DFT results

Task: estimate the DFT-r2SCAN result for an O atom (bonded to 2 Ga and 1 Zn; 3.03 Å from the defect) at an O vacancy (charge 0; the missing O was bonded to 1 Ga and 2 Zn; nearest metals Zn at 1.6 Å, Ga at 1.7 Å, Zn at 1.8 Å, Zn at 2.7 Å and Zn at 3.3 Å) in InGaZnO4 in the amorphous phase (remark: such values missed their lab check; a learned potential made the glass).
Answer: quadrupole coupling C_Q of ¹⁷O 4.76 MHz and field-gradient asymmetry η 0.37

Q: What does DFT-r2SCAN give for an O atom (bonded to 2 Ga and 2 Zn; 2.91 Å from the defect) at interstitial H (charge -1; as a hydroxyl; nearest metals Zn at 2.3 Å, Ga at 2.3 Å, Ga at 2.5 Å, Ga at 3.2 Å and Zn at 3.3 Å) in amorphous Ga-Zn oxide (Ga:Zn = 1:1) (remark: such values missed their lab check; a learned potential made the glass; it may ionize in a larger cell; metals trap two of the electrons, and in HSE06 such forms are almost never as stable as charge +1; includes a lasting rearrangement of the glass)?
A: The quadrupole coupling C_Q of ¹⁷O is -1.52 MHz and the field-gradient asymmetry η is 0.21.

Task: estimate the DFT-r2SCAN result for an O atom (bonded to 4 Zn; 3.17 Å from the defect) at an O vacancy holding two H (charge 0; as two H on metals; the missing O was bonded to 1 Ga and 2 Zn; nearest metals Zn at 1.8 Å, Zn at 1.9 Å, Ga at 2.4 Å, Zn at 3.3 Å and Ga at 3.3 Å) in amorphous phase of In-Ga-Zn-O with 1:1:4 cation stoichiometry (remark: such values missed their lab check; a learned potential made the glass).
Answer: quadrupole coupling C_Q of ¹⁷O 1.59 MHz and field-gradient asymmetry η 0.15

Task: estimate the HSE06 on r2SCAN geometries result for an O atom (bonded to 2 In, 1 Ga and 1 Zn; to 3 In and 1 Zn without the defect; 2.10 Å from the defect) at an O vacancy (charge +2; the missing O was bonded to 1 Ga and 2 Zn; nearest metals Zn at 2.0 Å, Ga at 2.1 Å, Zn at 2.3 Å, In at 3.5 Å and Ga at 3.6 Å) in amorphous phase of In-Ga-Zn-O with 4:2:3 cation stoichiometry (remark: such values missed their lab check; a learned potential made the glass).
Answer: quadrupole coupling C_Q of ¹⁷O 3.25 MHz

Task: estimate the HSE06 on r2SCAN geometries result for an O atom (bonded to 1 In, 2 Ga and 1 Zn; 3.78 Å from the defect) at an O vacancy (charge 0; the missing O was bonded to 2 In and 1 Zn; nearest metals In at 1.7 Å, Zn at 1.8 Å, In at 1.9 Å, In at 3.3 Å and Zn at 3.3 Å) in amorphous phase of In-Ga-Zn-O with 3:1:1 cation stoichiometry (remark: such values missed their lab check; a learned potential made the glass; it may ionize in a larger cell; includes a lasting rearrangement of the glass).
Answer: quadrupole coupling C_Q of ¹⁷O -2.69 MHz

Task: estimate the LAK on r2SCAN geometries result for an O atom (bonded to 3 In; 3.66 Å from the defect) at an O vacancy (charge 0; the missing O was bonded to 3 In; nearest metals In at 1.3 Å, In at 1.9 Å, In at 2.5 Å, In at 3.6 Å and In at 3.6 Å) in amorphous phase of In-Ga-Zn-O with 10:1:1 cation stoichiometry (remark: such values missed their lab check; a learned potential made the glass; includes a lasting rearrangement of the glass).
Answer: quadrupole coupling C_Q of ¹⁷O 4.01 MHz

Q: What does HSE06 on r2SCAN geometries give for an O atom (bonded to 1 In, 1 Ga and 1 Zn; 3.78 Å from the defect) at an O vacancy (charge +2; the missing O was bonded to 1 In and 3 Zn; nearest metals Zn at 2.2 Å, In at 2.3 Å, Zn at 2.5 Å, Zn at 2.5 Å and Zn at 3.4 Å) in amorphous phase of In-Ga-Zn-O with 3:1:2 cation stoichiometry (remark: such values missed their lab check; a learned potential made the glass)?
A: The quadrupole coupling C_Q of ¹⁷O is 4.80 MHz.

Q: What does LAK on r2SCAN geometries give for an O atom (of a hydroxyl; neighbours In at 2.21 Å (which has 5 O), In at 2.25 Å (6 O); H at 0.968 Å; 0.97 Å from the defect) at interstitial H (charge -1; as a hydroxyl; nearest metals In at 2.6 Å, In at 2.6 Å, Zn at 2.7 Å, Zn at 2.8 Å and Zn at 3.0 Å) in amorphous phase of In-Ga-Zn-O with 2:1:2 cation stoichiometry (remark: such values missed their lab check; a learned potential made the glass; it may ionize in a larger cell; metals trap two of the electrons, and in HSE06 such forms are almost never as stable as charge +1; includes a lasting rearrangement of the glass)?
A: The quadrupole coupling C_Q of ¹⁷O is -7.08 MHz and the field-gradient asymmetry η is 0.09.

Task: estimate the LAK on r2SCAN geometries result for an O atom (bonded to 1 In and 3 Zn; 3.79 Å from the defect) at interstitial H (charge -1; as H on metal; nearest metals Zn at 1.6 Å, Zn at 1.7 Å, In at 2.7 Å, In at 3.4 Å and Ga at 3.6 Å) in amorphous phase of In-Ga-Zn-O with 5:1:6 cation stoichiometry (remark: such values missed their lab check; a learned potential made the glass; usually not the lowest form at this charge; includes a lasting rearrangement of the glass).
Answer: quadrupole coupling C_Q of ¹⁷O -1.67 MHz

Q: What does DFT-r2SCAN give for an O atom (bonded to 1 In and 4 Zn; to 1 In and 3 Zn without the defect; 3.82 Å from the defect) at interstitial H (charge -1; as a hydroxyl; nearest metals Zn at 2.3 Å, Zn at 2.4 Å, Zn at 2.5 Å, Zn at 2.7 Å and Zn at 2.9 Å) in amorphous In-Zn oxide (In:Zn = 1:3) (remark: such values missed their lab check; a learned potential made the glass; it may ionize in a larger cell; metals trap two of the electrons, and in HSE06 such forms are almost never as stable as charge +1; includes a lasting rearrangement of the glass)?
A: The quadrupole coupling C_Q of ¹⁷O is -3.09 MHz and the field-gradient asymmetry η is 0.84.

Q: What does LAK on r2SCAN geometries give for an O atom (bonded to 2 In and 1 Zn; 3.26 Å from the defect) at interstitial H (charge -1; as a hydroxyl; nearest metals In at 2.5 Å, In at 2.6 Å, Zn at 2.6 Å, Zn at 2.8 Å and In at 2.9 Å) in amorphous phase of In-Ga-Zn-O with 1:1:2 cation stoichiometry (remark: such values missed their lab check; a learned potential made the glass; metals trap two of the electrons, and in HSE06 such forms are almost never as stable as charge +1)?
A: The quadrupole coupling C_Q of ¹⁷O is 6.09 MHz.

Task: estimate the LAK on r2SCAN geometries result for an O atom (bonded to 3 Ga at 1.88 to 1.96 Å) in amorphous In-Ga-Zn oxide (In:Ga:Zn = 1:4:1) (defect-free, quenched sample 2) (remark: such values missed their lab check; a learned potential made the glass).
Answer: quadrupole coupling C_Q of ¹⁷O 5.70 MHz